Fe<sub>8</sub>Co<sub>3</sub>Pt<sub>2</sub>Ni<sub>3</sub> intermetallic (Amm2)
functional: SevenNet-0 (machine-learned potential)
volume: 11.9 Å³/atom

CaGeSeO<sub>6</sub> (P312)
functional: HSE06
electron band mass: 0.54 m₀

BeCdSi<sub>2</sub>As<sub>4</sub> (I-4)
functional: r²SCAN
theoretical minimum direct energy gap: 1.543 eV

LaMn<sub>2</sub> intermetallic (Fd-3m), cell parameters taken from LaAl<sub>2</sub>
functional: PBEsol
elastic constant C<sub>44</sub>: 12.31 GPa
highest spin moment of any atom: 3.376 μ_B
ν<sub>H</sub>: 0.309
speed of sound (longitudinal, polycrystalline): 2.618 km/s
polycrystalline shear wave velocity: 1.377 km/s
Θ<sub>D</sub> (elastic): 164.0 K